Q: What does r2SCAN with HSE06 band edges give for Co at an interstitial site in Zn₂SnO₄ (space group P4₁22, tetragonal) (dopant-favourable growth limit, μ_Co − μ_Co(elemental) = 0 eV) (remark: a lower state may be missing; an unsure finite-size correction; the guest may have taken a host atom's site; not checked against measurements)?
A: The formation energy at the VBM for charge state +4 is -5.43 eV.

Q: What does r2SCAN with HSE06 band edges give for Nb on Ga's site in CuAu-ordered GaAlAs2 (space group P-4m2) (an ordered alloy, in the growth that favours it most, with chemical potentials relative to the elements of -1.35 eV for Nb and -0.67 eV for Ga) (remark: not converged with the cell's size; not checked against measurements)?
A: The formation energy at the VBM for charge state -1 is 4.39 eV.

Task: estimate the r2SCAN with HSE06 band edges result for Fe on the Zr site in orthorhombic PbZrO₃ (growth conditions chosen to minimise the dopant's formation energy, chemical potentials of -2.59 eV (Fe) and -9.04 eV (Zr) referenced to the elements) (remark: not checked against measurements).
Answer: formation energy at the VBM for charge state -4 12.10 eV and defect formation energy with E_F halfway between the VBM and CBM 0.03 eV

Q: What does r2SCAN+rVV10 with HSE06 band edges give for Rh on the Cd site in Mg₃CdTe₄ (space group P-43m, cubic) (ordered alloy, at the chemical-potential limit that minimizes the defect formation energy, μ_Rh = -0.04 eV and μ_Cd = -0.26 eV referenced to the elements) (remark: an unsure finite-size correction; not checked against measurements)?
A: The formation energy at the VBM for charge state -3 is 10.32 eV.

Task: estimate the r2SCAN+rVV10 with HSE06 band edges result for Pb on the Ge site in Ge₄Se₃S (space group P-1, triclinic) (ordered alloy, 2i site, 1 S + 2 Se nearest neighbours at a mean 2.53 Å, under the growth conditions most favourable to the defect, Δμ_Pb = -0.92 eV, Δμ_Ge = 0 eV) (remark: not checked against measurements).
Answer: formation energy at the VBM for charge state 0 0.16 eV and defect formation energy with E_F halfway between the VBM and CBM 0.16 eV

Q: What does r2SCAN with HSE06 band edges give for Nb on Sc's site in cubic Sc2O3 (space group Ia-3) (on the 8a site with 6 O neighbours at a mean 2.12 Å, in the growth that favours it most, with chemical potentials relative to the elements of -0.1 eV for Nb and -3.15 eV for Sc) (remark: not checked against measurements)?
A: The formation energy at the VBM for charge state +2 is -6.79 eV, the formation energy at the VBM for charge state +1 is -3.22 eV, the formation energy at the VBM for charge state 0 is 1.22 eV, the formation energy at the VBM for charge state -1 is 6.09 eV, the formation energy at the VBM for charge state -2 is 11.48 eV and the defect formation energy with E_F halfway between the VBM and CBM is -1.10 eV.

Q: What does r2SCAN+rVV10 with HSE06 band edges give for Au on the As site in monoclinic As₂Se₃ (at the 4e position coordinated by 3 Se atoms, mean bond length 2.43 Å, optimal growth conditions for incorporation, with Au and As chemical potentials of -0.18 and -0.34 eV referenced to the pure elements) (remark: a lower state may be missing; not checked against measurements)?
A: The formation energy at the VBM for charge state +1 is 1.02 eV and the formation energy at the VBM for charge state 0 is 1.35 eV.

Task: estimate the hybrid DFT (HSE06) result for Pd on the Y site in Y₃Al₅O₁₂ garnet (each chemical potential set to the energy per atom of the pure element) (remark: a hybrid suits this metal reservoir poorly; not checked against measurements).
Answer: formation energy at the VBM for charge state -2 16.94 eV and formation energy at the VBM for charge state -3 22.80 eV

Task: estimate the r2SCAN+rVV10 with HSE06 band edges result for Cd on Al's site in AlSb (space group F-43m) (in the growth that favours it most, with chemical potentials relative to the elements of -0.16 eV for Cd and -0.48 eV for Al) (remark: not checked against measurements).
Answer: formation energy at the VBM for charge state -1 1.14 eV and defect formation energy with E_F halfway between the VBM and CBM 0.26 eV

Q: What does r2SCAN with HSE06 band edges give for H at an interstitial site in MgZn₃Se₄ (space group P-43m, cubic) (atomically ordered alloy, growth limit most favourable to defect formation, hydrogen chemical potential of -0.71 eV measured from the element) (remark: a lower state may be missing; not checked against measurements)?
A: The formation energy at the VBM for charge state +1 is 0.56 eV, the formation energy at the VBM for charge state -1 is 4.04 eV and the defect formation energy with E_F halfway between the VBM and CBM is 1.88 eV.

Q: What does r2SCAN+rVV10 with HSE06 band edges give for Sr on the Pb site in clausthalite (PbSe) (growth conditions chosen to minimise the dopant's formation energy, chemical potentials of -3.46 eV (Sr) and 0 eV (Pb) referenced to the elements) (remark: not checked against measurements)?
A: The formation energy at the VBM for charge state 0 is 0.13 eV and the defect formation energy with E_F halfway between the VBM and CBM is 0.13 eV.

Task: estimate the r2SCAN with HSE06 band edges result for Pd on the Al site in GaAl₇N₈ (space group Cm, monoclinic) (chemically ordered alloy, host site 2a with 4-fold N coordination, d_avg = 1.90 Å, in the growth limit that most favors the defect, μ_Pd = -1.05 eV and μ_Al = -2.23 eV vs. the elements) (remark: the defect may not keep this charge in a larger cell; an unsure finite-size correction; not checked against measurements).
Answer: formation energy at the VBM for charge state +3 4.74 eV

Q: What does r2SCAN with HSE06 band edges give for Bi on the Zn site in MgZn₇Se₈ (space group F-43m, cubic) (ordered alloy, Wyckoff position 4b coordinated by 4 Se atoms at 2.47 Å on average, in the growth limit that minimizes the defect formation energy, with Bi and Zn chemical potentials of 0 and -0.99 eV referenced to the pure elements) (remark: not checked against measurements)?
A: The formation energy at the VBM for charge state +2 is -0.10 eV, the formation energy at the VBM for charge state +1 is -0.13 eV, the formation energy at the VBM for charge state -1 is 4.61 eV and the defect formation energy with E_F halfway between the VBM and CBM is 1.12 eV.

Task: estimate the r2SCAN with HSE06 band edges result for Pt on the Al site in InAl₇N₈ (space group Cm, monoclinic) (ordered alloy, lattice site 2a, coordination shell N ×4 at avg. 1.91 Å, Δμ(Pt) = -1.88 eV, Δμ(Al) = -3.06 eV w.r.t. the pure elements) (remark: the defect may not keep this charge in a larger cell; an unsure finite-size correction; not checked against measurements).
Answer: formation energy at the VBM for charge state +3 4.13 eV

Task: estimate the r2SCAN with HSE06 band edges result for H on P's site in Ga3AlP4 (space group P-43m) (an ordered alloy, in the growth that favours it most, with chemical potentials relative to the elements of -0.71 eV for H and -1.05 eV for P) (remark: not checked against measurements).
Answer: formation energy at the VBM for charge state +2 1.49 eV, formation energy at the VBM for charge state +1 2.56 eV, formation energy at the VBM for charge state 0 3.24 eV, formation energy at the VBM for charge state -1 4.88 eV, formation energy at the VBM for charge state -2 6.68 eV and defect formation energy with E_F halfway between the VBM and CBM 3.24 eV

Q: What does r2SCAN with HSE06 band edges give for Zn on the Al site in MgAl₂O₄ spinel (space group Fd-3m, cubic) (growth conditions chosen to minimise the dopant's formation energy, chemical potentials of -2.35 eV (Zn) and -6.77 eV (Al) referenced to the elements) (remark: not checked against measurements)?
A: The formation energy at the VBM for charge state -1 is 3.92 eV and the defect formation energy with E_F halfway between the VBM and CBM is 0.33 eV.